Q: What does DFT (r2SCAN) give for KNaCa2I2Br4 in Amm2 (remark: doubtful)?
A: The CBM effective mass is 0.40 mₑ.

Q: What does vdW-DF-C09 give for Ag$_{2}$ZnGeTe$_{2}$Se$_{2}$ in #1?
A: The CBM effective mass is 0.09 mₑ.

Task: estimate the hybrid DFT (HSE06) result for BaLiN in #107.
Answer: CBM effective mass 0.27 mₑ

Q: What does DFT (r2SCAN) give for In$_{3}$Al$_{4}$As$_{7}$ in #160?
A: The CBM effective mass is 0.08 mₑ.

Task: estimate the DFT (PBEsol) result for PbTa$_{2}$O$_{6}$ (lead metatantalate) in #12.
Answer: CBM effective mass 0.95 mₑ

Task: estimate the DFT (r2SCAN) result for Cd$_{4}$HgSTe$_{4}$ in #160.
Answer: CBM effective mass 0.06 mₑ

Q: What does DFT (PBEsol) give for Mo$_{3}$S$_{3}$SeTe$_{2}$ in #8?
A: The CBM effective mass is 0.74 mₑ.

Q: What does DFT-LDA give for Na$_{4}$Li$_{2}$PSb in #38?
A: The CBM effective mass is 0.11 mₑ.